{"formula": "BeSrKCl5", "sg": "C2/c, no. 15", "xc": "r2SCAN+rVV10", "NN Be–Cl separation [Å]": 2.04, "NN Sr–Cl separation [Å]": 2.75, "NN K–Cl separation [Å]": 2.95}
{"formula": "C16H24N6O22", "sg": "P-1, no. 2", "xc": "r2SCAN+rVV10", "NN H–O separation [Å]": 0.97, "NN H–N separation [Å]": 1.03, "NN C–O separation [Å]": 1.22, "NN C–N separation [Å]": 1.33}
{"formula": "GaCuScY", "sg": "F-43m, no. 216", "xc": "r2SCAN meta-GGA", "imaginary part of the interband dielectric function at 0.5 eV": 51, "imaginary part of the interband dielectric function at 0.75 eV": 42, "imaginary part of the interband dielectric function at 1 eV": 17, "imaginary part of the interband dielectric function at 1.25 eV": 16, "imaginary part of the interband dielectric function at 1.5 eV": 21, "imaginary part of the interband dielectric function at 2 eV": 15}
{"formula": "NiAsS", "sg": "P213, no. 198", "xc": "HSE06 hybrid DFT", "calculated Eg (one spin channel) [eV]": 2.21}
{"formula": "InBiAg2S4", "sg": "Pmn21, no. 31", "xc": "r2SCAN+rVV10", "linear pressure coefficient of Eg [meV/GPa]": -109, "calculated V(dE_g/dV) [eV]": 3.56, "calculated aV (lowest direct gap) [eV]": 2.52, "bulk modulus [GPa]": 32.8}
{"formula": "PtFeLa2Si4", "sg": "Amm2, no. 38", "xc": "r2SCAN meta-GGA", "NN Fe–Si separation [Å]": 2.39, "NN Pt–Si separation [Å]": 2.40, "Si–Si nearest-neighbor distance [Å]": 2.42, "NN La–Si separation [Å]": 3.19}
{"formula": "Al4ZnAg3Ca2", "sg": "P-4m2, no. 115", "xc": "r2SCAN meta-GGA", "Drude plasma frequency [eV]": 6.12, "Fermi-surface rms average of vF [×10⁵ m/s]": 8.28, "ρλ [×10⁻¹⁶ Ω m²]": 11.2, "lowest free-carrier plasma energy [eV]": 5.71, "largest intraband plasma frequency [eV]": 6.32, "ρλ product along the best axis [×10⁻¹⁶ Ω m²]": 10.2}
{"formula": "Sn2Pd3Ca", "sg": "P6/mmm, no. 191", "case": "recoil-free γ-ray resonance absorption by tin-119", "xc": "r2SCAN meta-GGA", "Sn isomer shift relative to CaSnO3 or SnO2 [mm/s]": 1.67, "ΔEQ(Sn) [mm/s]": 1.39, "Sn-site Vzz [×10²¹ V/m²]": -16.7, "electric field gradient asymmetry η at the tin nucleus": 0.00}
{"formula": "GaMgSrGe2", "sg": "I-4m2, no. 119", "xc": "r2SCAN meta-GGA", "unscreened intraband plasma energy [eV]": 4.53, "minimum unscreened plasma energy over polarizations [eV]": 3.17, "lowest-energy plasmon [eV]": 13.36, "solar absorptance of an opaque sample [%]": 48, "VLT (10 nm film) [%]": 20, "width of the photon-energy range with hyperbolic dispersion [eV]": 0.00}
{"formula": "Sn4In3", "sg": "I4/mmm, no. 139", "xc": "r2SCAN meta-GGA", "5p-projected electron count per Sn site in the occupied bands": 2.3, "centroid of the occupied Sn 5p PDOS (EF = 0) [eV]": -3.30}
{"formula": "Sn7Ti3O20", "sg": "Cmmm, no. 65", "xc": "r2SCAN meta-GGA", "energy offset between the first and second valence bands [eV]": 0.06}
{"formula": "Al2GaCo", "sg": "Cmcm, no. 63", "xc": "r2SCAN meta-GGA", "C11 [GPa]": 145, "C12 [GPa]": 94.3, "C13 [GPa]": 81.4, "C22 [GPa]": 271, "C23 [GPa]": 82.8, "C33 [GPa]": 186}
{"formula": "Sr3Rh4Sb4", "sg": "I-43m", "case": "121Sb Mössbauer spectrum", "xc": "r2SCAN meta-GGA", "Sb IS vs. InSb [mm/s]": 1.55, "Mössbauer quadrupole coupling of antimony [mm/s]": 6.61, "Sb-site Vzz [×10²¹ V/m²]": -15.1, "electric field gradient asymmetry η at the antimony nucleus": 0.00}
{"formula": "C15H15F3N4O2", "sg": "P-1, no. 2", "xc": "r2SCAN+rVV10", "average Bader charge of C [e]": 0.42, "average Bader charge of H [e]": 0.18, "average Bader charge of O [e]": -1.27, "average Bader charge of N [e]": -1.10, "average Bader charge of F [e]": -0.68}
{"formula": "NiRb3O2", "sg": "P41212, no. 92", "xc": "r2SCAN shifted to the HSE06 gap", "ordinary refractive index at 589 nm": 1.86, "refractive index n in the crystallographic c direction at λ = 589 nm": 1.79}
{"formula": "Au2Ga3", "sg": "P-3m1", "xc": "r2SCAN meta-GGA", "Fermi-level density of states [per eV per atom]": 0.33}